Simulation summary

BaSr2GaO (P4/mmm) by HSE06 → enthalpy of formation -1.2 eV/atom
CuGePS (R3m, No. 160) by vdW-DF3-opt2 → enthalpy of formation -0.3 eV/atom